Calculated properties

L12 TiAl3 (space group Pm-3m) was studied in DFT (PBEsol) (remark: without LO-TO splitting), where its top zone-centre optical mode equals 353 1/cm.

CuNi3 (space group Pm-3m) (at 6 GPa) was studied in DFT (PBEsol) (remark: without LO-TO splitting), where its top zone-centre optical mode equals 312 1/cm.

Within MACE-MPA-0 (machine-learned potential), RuZrSr₂O₆ (space group I4/m, tetragonal) (remark: without LO-TO splitting) is found to have a top zone-centre optical mode of 720 1/cm.

hexagonal CdSe (biaxially strained by +1.5% in the (0001) plane) was studied in DFT (r2SCAN) (remark: without LO-TO splitting), where its top zone-centre optical mode equals 182 1/cm.